Simulation summary

p(2×2)-O/Ir(111) (0.25 ML, fcc hollow), surface Ir atom (bonded to 9 Ir, and to Cl of the adsorbate; 1.2 Å below the adsorbate-free surface's top heavy atom) beside intact adsorbed SiCl4, coverage = 0.98/nm2; r2SCAN+rVV10 (remark: at best metastable, as a reacted form is lower); d_min(Ir–Ir): 2.71 Å; max. Ir-Ir bond distance: 2.73 Å; substrate–adsorbate bond distance d(Ir–Cl): 2.70 Å